DFT results

We ran RPBE on a single In adatom at an A step (with a square microfacet) of Pt(111) (remark: the same calculation in r2SCAN+rVV10 missed its lab check on metal adatoms) and found that its adsorption energy of the adatom attached to the step from the lower terrace, free-atom reference (negative = bound) is -3.772 eV.

We ran GGA-PBEsol on W/Al(111) (single adatom, B step, triangular microfacet) (remark: the same calculation in r2SCAN+rVV10 missed its lab check on metal adatoms; the adatom is metastable, as it's lower once it enters or rearranges the surface; the adatom is partly embedded, or the surface buckles under it) and found that its adsorption energy of the adatom attached to the step from the lower terrace, free-atom reference (negative = bound) is -6.577 eV.

When a single Co adatom at a densely packed step edge of Ag(100) is calculated with RPBE (remark: the same calculation in r2SCAN+rVV10 missed its lab check on metal adatoms), the adsorption energy of the adatom attached to the step from the lower terrace, free-atom reference (negative = bound) is -2.378 eV.

When a single Sn adatom at a densely packed step edge of Ta(110) is calculated with RPBE (remark: the same calculation in r2SCAN+rVV10 missed its lab check on metal adatoms), the adsorption energy of the adatom attached to the step from the lower terrace, free-atom reference (negative = bound) is -4.386 eV.

We ran r2SCAN+rVV10 on one Cr adatom at the A step of Ni(111), the step with a square microfacet (remark: this method missed its lab check on metal adatoms) and found that its adsorption energy of the adatom attached to the step from the lower terrace, free-atom reference (negative = bound) is -3.476 eV.

We ran GGA-PBEsol on one Mg adatom at the A step of Ti(0001), the step with a square microfacet (remark: the same calculation in r2SCAN+rVV10 missed its lab check on metal adatoms) and found that its adsorption energy of the adatom attached to the step from the lower terrace, free-atom reference (negative = bound) is -2.372 eV.

When a single Mo adatom at a B step (with a triangular microfacet) of Co(0001) is calculated with r2SCAN+rVV10 (remark: this method missed its lab check on metal adatoms), the adsorption energy of the adatom attached to the step from the lower terrace, free-atom reference (negative = bound) is -4.108 eV.

We ran r2SCAN+rVV10 on Cr/Ru(0001) (single adatom, B step, triangular microfacet) (remark: this method missed its lab check on metal adatoms; the program warned about an electronic state; functionals disagree on its spin; the slab's magnetism may be an artefact) and found that its adsorption energy of the adatom attached to the step from the lower terrace, free-atom reference (negative = bound) is -3.637 eV.